Calculated properties

fluorinated (0001) surface of α-Al2O3 with 15.3 bridging F per nm², recoil ejection of O from the surface, kick 25° from the outward normal at a random open azimuth to the O atom, which has 4 O-Al bonds to the surface and lies 2.07 Å below the highest atom, 1.37 nm² cell at 0 K, one trajectory after a recoil of 20.51 eV
functional: r2SCAN molecular dynamics
net upward shift of the oxygen atom 67.84 fs into the trajectory: 3.56 Å
net upward shift of the oxygen atom 85.84 fs into the trajectory: 4.07 Å
net upward shift of the oxygen atom 103.58 fs into the trajectory: 4.56 Å